Simulation summary

- P63/mmc Zn(0001) on C2/c LuNbO4(010): r2SCAN+rVV10 with HSE06 band edges (remark: this method failed a lab check: a barrier's change between two metals on one substrate) ΦBn 0.56 eV, ΦBp 4.64 eV
- NiAl(110) on a N-terminated ε-TaN-structured TaN(11−21) substrate: r2SCAN+rVV10 reversible work per unit area to separate the interface into two free surfaces 2.72 J/m^2, W_adh (upper limit 2 × metal surface energy) 2.72 J/m^2, contact angle (CA) 69 °, film–substrate separation 1.44 angstrom
- crystalline Ir3Tc on a-Al2O3, with 2 O/nm² at the interface: r2SCAN with HSE06 band edges (remark: a learned potential made the glass; doubtful) ΦBp 3.287 eV
- C2/m TaAs2(20-1) deposited on I4/mmm TiAl3(001): r2SCAN+rVV10 work per unit area to separate the interface into two free surfaces 2.98 J/m^2, minimum atom–atom distance between film and substrate 2.38 angstrom, interfacial contact potential 0.80 eV